tetragonal SnSc$_2$YN (space group P4/mmm) | r²SCAN | L*: 64 | a* (CIELAB colour): 7 | colour coordinate b*: -6 | chroma C*: 10
tetragonal CoZr$_2$H$_5$ (space group P4/ncc) | r²SCAN | L*: 76 | a* (CIELAB colour): -4 | colour coordinate b*: 5 | chroma C*: 6
Y5SnTe5 (space group C2/m) | r2SCAN+rVV10 | L*: 61 | a* (CIELAB colour): 0.00 | colour coordinate b*: -4 | chroma C*: 4
orthorhombic ScTe$_5$ (space group Cmcm) | r2SCAN+rVV10 | L*: 74 | a* (CIELAB colour): 1 | colour coordinate b*: 11 | chroma C*: 11
tetragonal ordered RhIn$_{0.2}$Al$_{0.8}$ (space group P4/mmm) | r²SCAN | L*: 75 | a* (CIELAB colour): 0.00 | colour coordinate b*: 4 | chroma C*: 4
hexagonal Au$_7$Cu$_2$ (space group P$\bar{6}$2m) | r²SCAN | L*: 83 | a* (CIELAB colour): 2 | colour coordinate b*: 8 | chroma C*: 8
cubic Be$_5$Fe (space group F$\bar{4}$3m) | r²SCAN | L*: 75 | a* (CIELAB colour): 1 | colour coordinate b*: -2 | chroma C*: 2
tetragonal In$_3$Pd$_{12}$Zr (space group P4/mmm) | r²SCAN | L*: 85 | a* (CIELAB colour): -3 | colour coordinate b*: 8 | chroma C*: 9
Ac2Ni2Se (space group R-3m) | r2SCAN+rVV10 | L*: 70 | a* (CIELAB colour): 0.00 | colour coordinate b*: 4 | chroma C*: 4
tetragonal ZnPtRhZr (space group I$\bar{4}$m2) | r²SCAN | L*: 77 | a* (CIELAB colour): 0.00 | colour coordinate b*: 1 | chroma C*: 1
orthorhombic AlPd$_4$Ge (space group Pmc2$_1$) | r²SCAN | L*: 81 | a* (CIELAB colour): 0.00 | colour coordinate b*: 7 | chroma C*: 7
Ti8Ni3Pd (space group P4/mmm) | r²SCAN | L*: 81 | a* (CIELAB colour): -4 | colour coordinate b*: 7 | chroma C*: 8
Mg2Rh4Si3 (space group Cmce) | r²SCAN | L*: 75 | a* (CIELAB colour): 3 | colour coordinate b*: 1 | chroma C*: 3
NiPdGe (space group P-62m) | r²SCAN | L*: 78 | a* (CIELAB colour): 1 | colour coordinate b*: 2 | chroma C*: 3
tetragonal RhRu$_4$Ti$_5$ (space group P4/mmm) | r²SCAN | L*: 80 | a* (CIELAB colour): 1 | colour coordinate b*: -3 | chroma C*: 4
orthorhombic AuCuSi (space group Fmmm) | r²SCAN | L*: 82 | a* (CIELAB colour): -2 | colour coordinate b*: 3 | chroma C*: 4
tetragonal ordered Hf$_{1.5}$Ti$_{0.5}$Rh (space group P4mm) | r²SCAN | L*: 81 | a* (CIELAB colour): -3 | colour coordinate b*: 8 | chroma C*: 9
monoclinic Au$_5$Ag$_2$Ca$_4$ (space group P2/m) | r²SCAN | L*: 80 | a* (CIELAB colour): -1 | colour coordinate b*: 3 | chroma C*: 4
orthorhombic Ru$_3$Y$_2$Ge$_5$ (space group Ibam) | r²SCAN | L*: 73 | a* (CIELAB colour): -2 | colour coordinate b*: 1 | chroma C*: 2
monoclinic Ni$_3$GeP (space group Cm) | r²SCAN | L*: 78 | a* (CIELAB colour): 1 | colour coordinate b*: 7 | chroma C*: 7
Ni6Be5B (space group Cmmm) | r²SCAN | L*: 79 | a* (CIELAB colour): -1 | colour coordinate b*: 4 | chroma C*: 4
Pd3Cu3Zn2 (space group Pmmm) | r²SCAN | L*: 83 | a* (CIELAB colour): 0.00 | colour coordinate b*: 3 | chroma C*: 3
Pd9In2Sn (space group P4/mmm) | r²SCAN | L*: 85 | a* (CIELAB colour): 1 | colour coordinate b*: 4 | chroma C*: 4
monoclinic Ag$_5$Pt$_2$La$_4$ (space group P2/m) | r²SCAN | L*: 75 | a* (CIELAB colour): 3 | colour coordinate b*: 8 | chroma C*: 9